compound, space group, theory, rms vibrational amplitude of lead along a single axis at T = 0 K [Å], rms vibrational amplitude of zirconium along a single axis at T = 0 K [Å], rms vibrational amplitude of titanium along a single axis at T = 0 K [Å], rms vibrational amplitude of oxygen along a single axis at T = 0 K [Å]
tetragonal Pb2ZrTiO6, P4mm, r2SCAN, 0.038, 0.033, 0.039, 0.063